First-principles data

LDA gives a neutral Al-on-Ga antisite (4-fold site) in ordered CaIn0.5Ga1.5Al2 (space group P-4m2, tetragonal) (40-atom host supercell) a density of states within about 0.4 eV of the Fermi energy of 0.303 states/eV per atom.
GGA-PBEsol predicts that MgZr3 (space group R-3m, rhombohedral) has an elastic stiffness coefficient c13 of 44.47 GPa, an elastic stiffness coefficient c33 of 146.6 GPa, an elastic stiffness coefficient c44 of 27.46 GPa, a Poisson's ratio (Voigt–Reuss–Hill average) of 0.332, a longitudinal wave velocity of the polycrystalline aggregate of 4.600 km/s and a polycrystalline shear wave velocity of 2.308 km/s.
HSE predicts that the (100) surface of HfZrSn2S8 (space group I-4m2) (4.2 Å film) has a theoretical energy gap of 2.38 eV.
HSE predicts that the (10-11) surface of Ta5Nb2Co6 (space group R-3m) (8.4 Å film) has a density of states within about 0.2 eV of the Fermi energy of 0.759 states/eV per atom.
GGA-PBEsol gives the (11-20) surface of CaLaAsSe (space group R3m) (10.7 Å film) a theoretical energy gap of 0.51 eV.
HSE gives the (110) surface of Al2MoRh3 (space group P4/mmm, tetragonal) (4.0 Å thick) a theoretical energy gap of 0.00 eV.
r²SCAN gives the (110) surface of ordered IrIn0.2Ga0.8 (space group P4/mmm, tetragonal) (4.2 Å thick) a surface energy γ of 1.71 J m-2.
MACE-MPA-0 (machine-learned potential) predicts that a neutral Sc vacancy defect (6-fold site) in AlO6Sc3 (space group C2/m, monoclinic) (pure-element reservoirs, 40-atom supercell) has a defect formation enthalpy ΔHf of 10.93 eV.
LDA gives Ga on the Hg site in ordered Cd0.75Hg0.25S0.75Se0.25 (space group R3m, rhombohedral) (1 out of 4) a theoretical energy gap between occupied and unoccupied states of 0.000 eV.
GGA-PBEsol gives Ag substituting for Au (next to 3 Mg and 6 Sc) in MgScAu (space group P-62m) (1 in 9) a density of states within about 0.4 eV of the Fermi energy of 0.821 states/eV per atom.
HISS gives the (100) surface of CoRhSi2Sr (space group I-4m2, tetragonal) (4.0 Å thick) a workfunction of 3.81 eV.
GGA-PBEsol predicts that Li substituting for Ge in thortveitite-type Sc2Ge2O7 (space group C2/m) (12.5% Li) (remark: doubtful: the cell isn't fully relaxed) has a M_tot per cell of 3 μB and a largest single-site spin moment (m_max) of 0.561 μB.
GGA-PBEsol gives the (001) surface of Ca2SiO4 (dicalcium silicate) (space group C2/c, monoclinic) (8.9 Å thick) an E_vac − E_CBM of 2.50 eV.
r²SCAN predicts that a neutral Ba vacancy in BaPd4SnP2 (space group P4/mmm) (32-atom cell) has a density of states within about 0.4 eV of the Fermi energy of 0.554 states/eV per atom.
r²SCAN gives BaMo2Se3W (space group P2_1/m, monoclinic) a formation enthalpy of -0.89 eV per atom.
SG4 gives LuN2Y (space group P-3m1, trigonal) a formation enthalpy of -1.80 eV per atom.
GGA-PBEsol predicts that a neutral As-on-Cu antisite (5-fold site) in Ba2AgCu3As4 (space group P-4m2) (30-atom cell) has a density of states within about 0.4 eV of the Fermi energy of 0.333 states/eV per atom.
GGA-PBEsol gives Zr on the Cu site in wurtz-stannite CdCu2S4Si (x_Zr = 12.5%) a M_tot per cell of 0.926 μB and a largest single-site spin moment (m_max) of 0.339 μB.
HSE predicts that the (100) surface of PdTl2Br2Cl4 (space group I4/mmm) (10.4 Å film) has an E_vac − E_CBM of 5.93 eV.
HISS predicts that the (100) surface of Au4BaLa (space group I-4m2, tetragonal) (4.2 Å thick) (remark: doubtful: it includes the strain energy of another functional's geometry) has a surface energy γ of 0.75 J m-2.
HISS gives Ca3Ga2Ge4 (space group C2/m, monoclinic) a density of states within about 0.2 eV of the Fermi energy of 0.054 states/eV per atom.
PET-MAD-S 1.6+D3(BJ) (machine-learned potential) predicts that Sn substituting for In (site 1 of 6) in In6AlP6As (space group R3m) (1 in 18) has a substitution energy E_sub of 0.76 eV.
r²SCAN gives a neutral Pt vacancy defect in Mg2PdPt (space group Cmmm, orthorhombic) (pure-element reservoirs, 32-atom supercell) a defect formation enthalpy ΔHf of 2.19 eV.
r²SCAN+D3(BJ) gives COZr6 (space group R32, rhombohedral) a density of states within about 0.4 eV of the Fermi energy of 0.713 states/eV per atom.